crystal & symmetry & case & method & result & measured \\
\hline
quartz-type GaPO₄ & - & - & PBEsol & enthalpy of formation -2.21 eV per atom & formation enthalpy -1413 kJ/mol (trigonal) \\
NiSc₆Te₂ & No. 189 & under uniaxial strain of -2.4% in the [112̄0] direction & PBEsol & volume 20.8 A^3/atom & - \\